DFT results

ordered Mg0.25Zn0.75O [P3m1, trigonal], +0.8% biaxial strain parallel to (0001) by WC → directional harmonic mean hole mass ⟨1/m_h*⟩⁻¹ 0.616 m_0
ScYGaN3 [Cm] by r2SCAN → directional harmonic mean hole mass ⟨1/m_h*⟩⁻¹ 0.510 m_0
C1 Ge2 O1 S1 [Cc, monoclinic], +1.5% biaxial strain parallel to (001) by MS2 → directional harmonic mean hole mass ⟨1/m_h*⟩⁻¹ 1.570 m_0
β-Si3N4 [P63/m, hexagonal], +1.5% biaxial strain parallel to (11-20) by SCAN → directional harmonic mean hole mass ⟨1/m_h*⟩⁻¹ 1.002 m_0
ordered WS1.5Te0.5 [P3m1, trigonal], +0.5% strain applied along the [1-100] axis by rev-vdW-DF2 → directional harmonic mean hole mass ⟨1/m_h*⟩⁻¹ 0.854 m_0, E_strain 0.279 meV per atom, stress along the uniaxial loading direction (positive for tension) 1.009 GPa
Ge2 Sc2 Te5 [P-3m1, trigonal] by LDA (VWN) → directional harmonic mean hole mass ⟨1/m_h*⟩⁻¹ 0.789 m_0
Ge2 O6 Sn1 [C2, monoclinic], lattice fixed to that of SnSi2O6 by vdW-DF-cx → directional harmonic mean hole mass ⟨1/m_h*⟩⁻¹ 4.463 m_0
ordered Hg0.125Zn0.875Te [Pm, monoclinic], ε_biax = +3% in the (010) plane, all other strains zero by PBEsol → directional harmonic mean hole mass ⟨1/m_h*⟩⁻¹ 0.133 m_0, E_strain 16.82 meV per atom, average in-plane normal stress (+ tensile, − compressive) 3.030 GPa
Cl3 Sb1 Sr3 [Pm-3m, cubic] by RPBE+D3 → directional harmonic mean hole mass ⟨1/m_h*⟩⁻¹ 0.335 m_0
O8 Si1 W1 Y2 [I-4, tetragonal], +1% strain applied along the [001] axis by PBEsol (remark: doubtful) → directional harmonic mean hole mass ⟨1/m_h*⟩⁻¹ 1.918 m_0
H4 Mg3 O5 [P-3m1, trigonal], -1% strain applied along the [1-100] axis by r²SCAN+D3(BJ) → directional harmonic mean hole mass ⟨1/m_h*⟩⁻¹ 1.337 m_0, E_strain 0.584 meV per atom, stress along the uniaxial loading direction (positive for tension) -1.896 GPa
TiO2 [P6222] by PBEsol (remark: doubtful) → directional harmonic mean hole mass ⟨1/m_h*⟩⁻¹ 1.694 m_0; vs expt.: TiO2 (anatase, I41/amd): hole mass 0.8 m_e
Li2 O5 Sn2 [Ccc2, orthorhombic], +1% strain applied along the [010] axis by PBEsol (remark: doubtful) → directional harmonic mean hole mass ⟨1/m_h*⟩⁻¹ 3.314 m_0
Hf1 O9 Pb3 Ti2 [Cmmm, orthorhombic], pressure: 8 GPa by SCAN → directional harmonic mean hole mass ⟨1/m_h*⟩⁻¹ 0.435 m_0
alpha-quartz SiO2 [P3221], +1% biaxial strain in the (0001) plane by LDA (remark: doubtful) → directional harmonic mean hole mass ⟨1/m_h*⟩⁻¹ 3.088 m_0
ZrS2 [P42/nmc] by vdW-DF-cx → directional harmonic mean hole mass ⟨1/m_h*⟩⁻¹ 0.354 m_0